{"formula": "amorphous InGaZnO4 cooled from the melt at 3 K/ps", "case": "O atom (bonded to 3 Ga; 3.06 Å from the defect) at an O vacancy (charge 0; the missing O was bonded to 2 In and 1 Zn; nearest metals Zn at 1.6 Å, In at 1.9 Å, In at 1.9 Å, Ga at 3.3 Å and Zn at 3.6 Å)", "xc": "HSE06 on r2SCAN geometries", "remark": "such values missed their lab check; a learned potential made the glass", "quadrupole coupling C_Q of ¹⁷O [MHz]": 5.12}
{"formula": "amorphous In-Ga oxide (In:Ga = 3:1)", "case": "O atom (bonded to 2 In and 1 Ga; 2.58 Å from the defect) at an O vacancy holding one H (charge +1; as H on metal; the missing O was bonded to 4 In; nearest metals In at 2.0 Å, In at 2.4 Å, In at 2.5 Å, In at 2.6 Å and In at 3.2 Å)", "xc": "LAK on r2SCAN geometries", "remark": "such values missed their lab check; a learned potential made the glass", "quadrupole coupling C_Q of ¹⁷O [MHz]": 5.28}